First-principles data

Calculations on the gas-phase dissociative ionization e⁻ + BCl(NMe3) → B(NMe3)⁺ + Cl + 2 e⁻ with B2GP-PLYP-D3(BJ)//ωB97X-D3(BJ) (remark: not checked against measurements) yield a thermochemical reaction threshold ΔE(0 K) of 9.94 eV.

Calculations on the reaction MoCp2Cl2* + Zn* → MoCp2Cl* + ZnCl* on Mo(110) with rev-vdW-DF2 (remark: this method missed its lab check; the path may rise further; the barrier may be far too high, as the path may not begin at the reactant's lowest pose; only an estimate, as no saddle converged) yield an energy barrier measured from the isolated adsorbed reactants of 2.52 eV.